DFT results

| compound | symmetry | system | measured | method | remark | result |
|---|---|---|---|---|---|---|
| Cs₂Pb₂Br₃Cl₃ | R3̄m, #166 | 2 + 2 superlattice | - | PET-OMat-S (machine-learned potential) | - | average volume per atom 40.5 A^3/atom |
| ZrSSe | - | sheet, two layers, parallel, Se over Se | - | HSE06 hybrid DFT | doubtful | electron affinity χ 4.95 eV |
| CuAu-I-type Ga₂SbAs | - | 1 + 1 superlattice | - | r2SCAN meta-GGA | - | average volume per atom 25.8 A^3/atom |
| BaFCl | P4/nmm, #129 | - | - | PBE+SOC | - | directionally averaged hole effective mass (harmonic mean) 1.536 m₀ |
| MoWGe₂Si₂ | Amm2, #38 | 1 + 1 superlattice | - | DFT-LDA | - | mean density of states in a window of roughly ±0.4 eV centred on EF 0.186 states/eV per atom |
| SnSi₂GeO₈ | P4̄m2, #115 | 1 + 1 superlattice | - | r2SCAN meta-GGA | doubtful: it includes the strain energy of another functional's geometry | formation energy from the elements -2.16 eV atom⁻¹ |
| BiSbSe₃ | - | nanosheet, two layers, turned 180°, Se over Sb | - | PET-OMat-S+D3(BJ) (machine-learned potential) | - | adhesion energy between the two layers 0.341 J/m^2 |
| ZrAsBr | - | nanosheet, two layers, parallel, As over Br | - | HSE06@PBE | - | calculated Eg (direct) 1.964 eV |
| Fe₂NiPtB₄ | Pm, #6 | 1 + 1 superlattice | - | SCAN | - | net spin moment 0.38 Bohr magnetons per atom |
| PbSb₂Te₄ | - | nanosheet, two layers, turned 180°, Te over Sb | - | HSEsol | doubtful: the run may have ended in a false, metastable or unconverged electronic or spin state | valence band maximum below the vacuum level 5.04 eV |
| Ta₂ZrNbSi₃Ge | Pm, #6 | 1 + 1 superlattice | - | LDA+SOC | - | mean density of states in a window of roughly ±0.4 eV centred on EF 0.501 states/eV per atom |
| SrCd₂As₂ | P3̄m1, #164 | - | - | DFT (PBEsol) | doubtful: the gap is so narrow that the bands may be crossed or inverted | calculated E_gap 0.08 eV |
| IrPt | P3̄m1, #164 | 2 + 2 superlattice | - | DFT (PBEsol) | - | average volume per atom 14.6 A^3/atom |
| Sn4TeSeS6 | C2 | 1 + 1 superlattice | - | PET-OMat-S+D3(BJ) (machine-learned potential) | doubtful: it relaxed to a cell whose proportions differ from the given one's by over 8% | bulk elastic modulus 18 GPa |
| PtNiSe₂ | - | nanosheet | - | optB88-vdW | - | calculated E_gap 0.00 eV |
| AgPt | P4/mmm, #123 | 1 + 1 superlattice | - | DFT-LDA | doubtful | mean density of states in a window of roughly ±0.4 eV centred on EF 0.694 states/eV per atom |
| Ga₂TeSe | - | nanosheet, two layers, turned 180°, Te over Ga | - | PBE+D3(BJ) | - | unit-cell edge length a 3.932 Å; mean nearest-neighbour distance 2.518 Å; thickness between the outermost atoms 13.08 Å; center-to-center interlayer distance 8.162 Å |
| SnS₂ | - | nanosheet, two layers, parallel, S over Sn | - | HSEsol | - | valence band maximum below the vacuum level 7.35 eV |
| NaLiMgGeO4 | Cm | 1 + 1 superlattice | - | HSE06@PBE | - | calculated E_gap 4.81 eV |
| WSeTe | - | nanosheet | - | DFT-LDA | doubtful | electron affinity χ 4.13 eV |
| Au₂Cu₂In₃Sn | Pmm2, #25 | - | - | DFT (PBE) | - | average volume per atom 20.3 A^3/atom |
| WSe₂ | - | nanosheet, two layers, turned 180°, Se over W | - | rev-vdW-DF2 | - | valence band maximum below the vacuum level 5.25 eV |
| ZrTiTa₂W₂ | Pmma, #51 | 1 + 1 superlattice | - | DFT (PBEsol) | - | D_calc 13.67 g/cm^3; mean nearest-neighbour distance 2.751 Å; unit-cell edge length a 5.396 Å; cell length b 5.205 Å; c lattice constant 7.515 Å; mean Ti–neighbor distance (6 nearest neighbors) 2.629 Å |
| AsSI | Pnma, #62 | - | - | PBE+D3(BJ) | - | formation energy from the elements -0.36 eV atom⁻¹ |
| GaBiSb₂Se₆ | P1, #1 | 1 + 1 superlattice | - | DFT (PBE) | - | CBM effective mass 0.54 m₀ |
| Pb₂CGe | R3m, #160 | - | - | PET-MAD-S 1.6 (machine-learned potential) | - | formation energy from the elements 0.97 eV atom⁻¹ |
| BaLaAl4 | P6/mmm | - | - | r2SCAN meta-GGA | doubtful: it includes the strain energy of another functional's geometry | formation energy from the elements -0.33 eV atom⁻¹ |
| fcc Pd | - | - | - | RPBE | doubtful | mean density of states in a window of roughly ±0.4 eV centred on EF 1.710 states/eV per atom |
| SiGe | Pmma, #51 | 2 + 2 superlattice | Si0.5Ge0.5 (alloy, amorphous): optical gap 1.45 eV (film, hydrogenated a-Si,Ge:H, about 50 at.% Ge, glow discharge, Tauc plot) | r2SCAN meta-GGA | - | calculated E_gap 0.58 eV |
| VS₂ | - | nanosheet, two layers, turned 180°, S over V | - | r2SCAN meta-GGA | - | net spin moment 0.32 Bohr magnetons per atom |
| CdHgS₂ | Pmc2₁, #26 | 1 + 1 superlattice | - | PBE+D3 | - | calculated E_gap 0.33 eV |
| ZrSnS₄ | Cmmm, #65 | - | - | DFT (PBEsol) | - | unit-cell edge length a 8.507 Å; cell length b 8.625 Å; c lattice constant 3.719 Å; D_calc 4.116 g/cm^3; mean nearest-neighbour distance 2.507 Å; mean S–neighbor distance (3 nearest neighbors) 2.538 Å |